With r2SCAN+rVV10, we obtain for the reaction O-H* + Si(NCO)4 → O-Si(NCO)3* + HNCO at a full inhibitor layer of (dimethylamino)trimethylsilane (bound by SiMe3(NMe2) + H* → SiC3H9* + C2H7N; 0.7 per nm²) on SiOCH, modeled as methylated amorphous SiO₂ with 2.8 Si-CH₃ and 1.4 OH per nm² (simulation cell cross-section 1.45 nm²) (remark: one patch of a glass that a learned potential made; the slab may have a lower form) an atoms-in-molecules (AIM) charge of the reacting O atom at the transition state of -1.58 e, an atoms-in-molecules (AIM) charge of the reacting H atom at the transition state of 0.64 e, an atoms-in-molecules (AIM) charge of the reacting Si atom at the transition state of 3.30 e and an atoms-in-molecules (AIM) charge of the reacting N atom at the transition state of -1.60 e.
Calculations on the reaction MoCl5 → MoCl4* + Cl* at a full inhibitor layer of butanethiol (bound by BuSH → C4H9S* + ½ H2; 6.5 per nm²), less one molecule per cell, on pristine (110) surface of NiAl (0.92 nm² slab cell, gas phase at 10 Pa) with transition-state theory on r2SCAN+rVV10 (remark: not checked against measurements; each molecule is taken to wait as the bound ion; from a constrained structure, not a true saddle; the adsorbed precursor is ionized, so this holds only at about one per cell; the inhibitors move aside, over an unknown barrier; the product can fall back, so it assumes a further step that takes 1 s; the reference layer relaxed to a lower form; the top may be a constrained point on the way into the layer; with estimated vibrations) yield a log10(net TOF / s⁻¹) at 250 °C, without competing reactions of -6.0, a log10(net TOF / s⁻¹) at 400 °C, without competing reactions of -5.8 and a log10(net TOF / s⁻¹) at 550 °C, without competing reactions of -7.3.
Calculations on Hf(NO3)4 adsorbed on a full inhibitor layer of aniline (bound by aniline + OH* → C6H6N* + H2O; 4.2 per nm²) on amorphous HfO₂ with 6.7 OH per 100 Å² of surface (simulation cell cross-section 1.19 nm²) with transition-state theory on r2SCAN+rVV10 (remark: not checked against measurements; one patch of a glass that a learned potential made; with estimated vibrations) yield a log10 of the rate coefficient for molecular desorption in s⁻¹ at 150 °C of 12.9.
Calculations on MoCl5 adsorbed on a full inhibitor layer of ethanol (bound by EtOH → C2H5O* + ½ H2; 5.4 per nm²), less one molecule per cell, on bare (0001) face of cobalt (1.47 nm² slab cell, gas phase at 10 Pa) with transition-state theory on r2SCAN+rVV10 (remark: not checked against measurements; the reference layer relaxed to a lower form; with estimated vibrations) yield a log₁₀ of the equilibrium fractional surface coverage of the undissociated molecule at 400 °C, reactions excluded of 0.0.
With rev-vdW-DF2//r2SCAN+rVV10, we obtain for the reaction [C4H9S]* + MoO2Cl2 → Cl* + [C4H9S]MoO2Cl at a full inhibitor layer of butanethiol (bound by BuSH → C4H9S* + ½ H2; 5.6 per nm²) on bare (110) face of copper (simulation cell cross-section 1.08 nm²) (remark: not checked against measurements; a lower path may exist; the top may be a constrained point on the way into the layer) a ΔETS (vs. separated reactants) of 2.27 eV.
Calculations on the reaction Si-H* + MoO2Cl2 → Si-(MoO2Cl2·H)* on silicon (100) surface, 2×1 dimer reconstruction, with one hydrogen atom on each dimer atom (1.18 nm² slab cell, gas phase at 10 Pa) with transition-state theory on r2SCAN+rVV10 (remark: this method missed its lab check on sticking probabilities; a lower, reacted state exists; the product can fall back, so it assumes a further step that takes 1 s; with estimated vibrations) yield a log10(net TOF / s⁻¹) at 150 °C, without competing reactions of -6.8, a log10(net TOF / s⁻¹) at 250 °C, without competing reactions of -8.1, a log10(net TOF / s⁻¹) at 350 °C, without competing reactions of -9.0 and a log10(net TOF / s⁻¹) at 450 °C, without competing reactions of -9.6.
Calculations on the reaction Cl* + Si3H8 → SiH3* + SiH2(SiH3)Cl on Si₀.₅Ge₀.₅(100)-(2×1):Cl (1 Cl per dimer atom) (simulation cell cross-section 1.22 nm²) with r2SCAN+rVV10 (remark: this method missed its lab check on barriers; a lower path may exist; one random arrangement of the alloy) yield an ETS − EIS, with the adsorbed state as initial state (IS) of 1.82 eV and a ΔETS (vs. separated reactants) of 1.50 eV.
Calculations on the reaction N-H* + Ru(dmbd)(CO)3 → N-Ru(CO)3(dmbd·H)* (Ru(dmbd)(CO)3 = tricarbonyl(2,3-dimethylbutadiene)ruthenium) on amorphous Si3N4 with 4.3 F and 4.3 NH per nm² (1.16 nm² cell) with r2SCAN+rVV10 (remark: its edge-sharing tetrahedra may be unusually reactive; one patch of a glass that a learned potential made; the slab has a lower form) yield a length of the H-C bond created by the reaction, measured in the product of 1.08 Å and a length of the Ru-N bond created by the reaction, measured in the product of 2.16 Å.
With r2SCAN+rVV10, we obtain for the reaction Co(C5H5)* + H2 → CoH(C5H5)* + H* (with that H on an atom that held the fragment) on Cu2O(100) with 5.6 bridging OH per nm² (a model of copper's native oxide), carrying the product of O-H* + CoCp2 → O-Co(C5H5)* + CpH (simulation cell cross-section 1.43 nm²) (remark: not checked against measurements; a spin crossing wasn't calculated; the precursor's own reaction is doubtful) a ΔETS (vs. separated reactants) of 0.75 eV.
Calculations on the reaction acetone → acetone* (bound by its C and its O, with one of the surface's OH pulled off it and onto the C in the product's settled form) on amorphous Al₂O₃ with 7.2 OH per 100 Å² of surface (simulation cell cross-section 1.11 nm²) with ωB97M-V//r2SCAN+rVV10 (remark: r2SCAN+rVV10 missed its lab check on barriers; a lower path may exist; one patch of a glass that a learned potential made; the slab has a lower form) yield a ΔETS (vs. separated reactants) of 0.04 eV.
Calculations on tricarbonyl(trimethylenemethane)ruthenium adsorbed on a full inhibitor layer of acetone (bound by acetone → C3H5O* + ½ H2; 4.4 per nm²) on bare (0001) face of ruthenium (simulation cell cross-section 1.57 nm²) with transition-state theory on optB88-vdW//r2SCAN+rVV10 (remark: not checked against measurements; it binds more strongly between the inhibitors; rates may be too high at low temperature; with estimated vibrations) yield an Arrhenius activation energy for molecular desorption (250 °C) of 0.73 eV, a log10 of the rate coefficient for molecular desorption in s⁻¹ at 150 °C of 8.8, a log10 of the rate coefficient for molecular desorption in s⁻¹ at 250 °C of 10.5 and a log10 of the rate coefficient for molecular desorption in s⁻¹ at 350 °C of 11.6.
Calculations on the reaction O-H* + Ru(acac)3 → O-Ru(acac)2* + Hacac (Ru(acac)3 = tris(acetylacetonato)ruthenium) on disordered RuO2 layer on Ru(0001), with 3.8 OH per nm² (a model of ruthenium's native oxide) (1.57 nm² cell, gas at 10 Pa) with transition-state theory on r2SCAN+rVV10 (remark: not checked against measurements; one patch of a glass that a learned potential made) yield an Arrhenius activation energy for product desorption into the gas phase at 250 °C of 1.37 eV, a log10 of the prefactor of desorption of the gaseous product in s⁻¹ at 250 °C of 18.6 and a log10 of the desorption rate constant of the gaseous product in s⁻¹ at 250 °C of 5.4.
With optB88-vdW//r2SCAN+rVV10, we obtain for the reaction HfCp(NMe2)3 → Hf(C5H5)(NMe2)2* + NMe2* (HfCp(NMe2)3 = (cyclopentadienyl)tris(dimethylamido)hafnium) on bare (111) face of iridium (simulation cell cross-section 1.02 nm²) (remark: not checked against measurements; the path is probably at a poor site) a reaction energy with the products still adsorbed and the surface annealed, referenced to the separated reactants of -2.81 eV.
Calculations on the reaction Ru(EtCp)2 → C14H17Ru* + H* (by C-H scission; Ru(EtCp)2 = bis(ethylcyclopentadienyl)ruthenium) at a full inhibitor layer of ethanol (bound by EtOH + OH* → C2H5O* + H2O; 3.4 per nm²), less one molecule per cell, on amorphous MoO₃ with an OH density of 4.1 nm⁻², as a model of native Mo oxide (simulation cell cross-section 1.46 nm²) with r2SCAN+rVV10 (remark: not checked against measurements; from a constrained structure, not a true saddle; its electronic state is in doubt; one patch of a glass that a learned potential made) yield a ΔETS (vs. separated reactants) of 0.11 eV and a transition-state destabilization by the inhibitor (positive if raised), inhibited minus uninhibited surface at their respective best sites of 0.06 eV.
With rev-vdW-DF2//r2SCAN+rVV10, we obtain for the reaction O-H* + Hf(OtBu)4 → O-Hf(OtBu)3* + tBuOH (Hf(OtBu)4 = tetrakis(tert-butoxo)hafnium) on H/O/TiN(111) with a full O layer on the next-layer N sites and an H:O ratio of 1:3, H sitting on O (simulation cell cross-section 1.62 nm²) (remark: not checked against measurements; the gaseous product is hardly bound there) an E(adsorbed products) − E(separated reactants) of -1.23 eV.
With transition-state theory on rev-vdW-DF2//r2SCAN+rVV10, we obtain for the reaction N-H* + MoO2Cl2 → N-MoO2Cl* + HCl on θ-TaN(0001), with a full layer of NH in the places of the next N (0.89 nm² slab cell, gas phase at 10 Pa) (remark: this method missed its lab check on sticking probabilities; crowded by its periodic images; its electronic state is in doubt; the adsorbed molecule is an ion; with estimated vibrations) an Arrhenius activation energy of the reaction from the adsorbed state at 250 °C of 0.93 eV and a log10 of the forward rate constant from the adsorbed state (s⁻¹) at 250 °C of 2.7.
With transition-state theory on r2SCAN+rVV10, we obtain for the reaction O-H* + MoCl5 → O-MoCl4* + HCl at a full inhibitor layer of butanethiol (bound by BuSH + OH* → C4H9S* + H2O; 5.8 per nm²) on (0001) facet of hexagonal La₂O₃ bearing 10.0 hydroxyl (OH) groups per square nanometer (1.20 nm² slab cell, gas phase at 10 Pa) (remark: not checked against measurements; from a constrained structure, not a true saddle; the final products' energy is unknown; the slab has a lower form; the surface has many forms, and lower ones may exist; with estimated vibrations) a log10(net TOF / s⁻¹) at 250 °C, without competing reactions of -40.6, a log10(net TOF / s⁻¹) at 400 °C, without competing reactions of -31.9 and a log10(net TOF / s⁻¹) at 550 °C, without competing reactions of -26.4.
Calculations on the reaction [C4H9S]* + Zr(NMe2)4 → NMe2* + [C4H9S]Zr(NMe2)3 (Zr(NMe2)4 = tetrakis(dimethylamido)zirconium) at a full inhibitor layer of butanethiol (bound by BuSH → C4H9S* + ½ H2; 6.1 per nm²) on bare (110) face of tungsten (1.48 nm² slab cell, gas phase at 10 Pa) with transition-state theory on r2SCAN+rVV10 (remark: not checked against measurements; an inhibitor lifts off the surface, over an unknown barrier; from a constrained structure, not a true saddle; with estimated vibrations) yield a base-10 logarithm of the Arrhenius A factor for reaction from the adsorbed precursor state in s⁻¹ at 250 °C of 8.0 and a log10 of the forward rate constant from the adsorbed state (s⁻¹) at 250 °C of -67.0.
Calculations on the initial uptake of Mo(CO)6 with no inhibitor on bare NiSi(010), in the setting Pnma, whose b is the shortest axis versus amorphous SiO2 with 4.1 OH per nm² (precursor supplied at 10 Pa) with transition-state theory on r2SCAN+rVV10 (no better than guessing on published processes) (remark: this method missed its lab check on sticking probabilities; first steps on ideal surfaces, not a film's selectivity; one patch of a glass that a learned potential made; the limits are for a further step that takes 1 s or no time; the slab has a lower form; this approach missed its lab check on selectivity) yield a lower limit of log10(uptake rate on NiSi(010) / uptake rate on SiO₂) at 150 °C of 7.9 and an upper limit of lg(R_NiSi(010)/R_SiO₂) at T = 150 °C of 9.9.
Calculations on the reaction Ru(tmm)(CO)3 → Ru(tmm)(CO)2* + CO (Ru(tmm)(CO)3 = tricarbonyl(trimethylenemethane)ruthenium) at a full inhibitor layer of aniline (bound by aniline + OH* → C6H6N* + H2O; 3.6 per nm²), less one molecule per cell, on wurtzite CoO(0001) with 5.7 bridging OH per nm² (a model of cobalt's native oxide) (1.40 nm² cell) with optB88-vdW//r2SCAN+rVV10 (remark: not checked against measurements; other bonds change too; this method nearly closes the oxide's gap) yield an E(adsorbed products) − E(separated reactants) of 0.12 eV and an overall reaction energy, separated reactants to separated products of 0.56 eV.
With rev-vdW-DF2//r2SCAN+rVV10, we obtain for the reaction C7H15F3NSi* → CH2* + C6H13F3NSi* at a full inhibitor layer of (dimethylamino)dimethyl(3,3,3-trifluoropropyl)silane (bound by SiMe2(C2H4CF3)(NMe2) → SiC7H15NF3* + ½ H2; 2.0 per nm²) on bare (110) face of molybdenum (simulation cell cross-section 1.54 nm²) (remark: r2SCAN+rVV10 missed its lab check on layers' densities and losses; the reference surface relaxed to a lower form) an Ea of 0.31 eV.
With r2SCAN+rVV10, we obtain for the reaction O-[C3H9Si]* + Ru(EtCp)2 → O-Ru(EtCp)* + [C3H9Si]EtCp (Ru(EtCp)2 = bis(ethylcyclopentadienyl)ruthenium) at a full inhibitor layer of (dimethylamino)trimethylsilane (bound by SiMe3(NMe2) + H* → SiC3H9* + C2H7N; 2.8 per nm²), less one molecule per cell, on hydroxylated wurtzite ZnO(0001) (5.6 bridging OH/nm²) (simulation cell cross-section 1.44 nm²) (remark: not checked against measurements; from a constrained structure, not a true saddle; the polar slab has an unscreened field) a ΔETS (vs. separated reactants) of 4.03 eV and an ETS − EIS, with the adsorbed state as initial state (IS) of 5.07 eV.
Calculations on the reaction MoCl5 → MoCl4* + Cl* at a full inhibitor layer of (dimethylamino)trimethylsilane (bound by SiMe3(NMe2) → SiC5H14N* + H*; 2.7 per nm²), less one molecule per cell, on bare CoSi2(111), ending in a Si-Co-Si trilayer (1.10 nm² cell) with rev-vdW-DF2//r2SCAN+rVV10 (remark: not checked against measurements; from a constrained structure, not a true saddle) yield a ΔETS (vs. separated reactants) of -2.08 eV and a transition-state destabilization by the inhibitor (positive if raised), inhibited minus uninhibited surface at their respective best sites of 0.28 eV.
Calculations on the reaction Ru(EtCp)* + H2 → RuH(EtCp)* + H* (with that H on an atom that held the fragment) on hydroxylated monoclinic ZrO2(-111), with 4.5 bridging OH per nm², carrying the product of O-H* + Ru(EtCp)(dmpd) → O-Ru(EtCp)* + Hdmpd (1.33 nm² slab cell, gas phase at 10 Pa) with transition-state theory on r2SCAN+rVV10 (remark: not checked against measurements; a barrierless path may exist; includes a rearrangement of the surface; the adsorbed and transition states count from slightly different forms of the surface; the product can fall back, so it assumes a further step that takes 1 s; the reference surface relaxed to a lower form; the surface rearranged as it relaxed; with estimated vibrations) yield a log10(net TOF / s⁻¹) at 150 °C, without competing reactions of -2.8, a log10(net TOF / s⁻¹) at 250 °C, without competing reactions of -4.2, a log10(net TOF / s⁻¹) at 350 °C, without competing reactions of -5.2 and a log10(net TOF / s⁻¹) at 450 °C, without competing reactions of -5.9.
Calculations on the reaction C4H10O3P* + H2O → BuPO3H2 + OH* at a full inhibitor layer of butylphosphonic acid (bound by BuPO3H2 → PC4H10O3* + H*; 3.8 per nm²) on clean C54-TiSi₂(001) surface (1.57 nm² slab cell, gas phase at 10 Pa) with transition-state theory on r2SCAN+rVV10 (remark: this method missed its lab check on layers' densities and losses; the saddle may be that of another motion; the slab has a lower form) yield a log10 kr (reverse reaction, kr in s⁻¹) at 250 °C of 12.3 and a log10 of the probability of reaction per gas-surface collision at 250 °C of -23.1.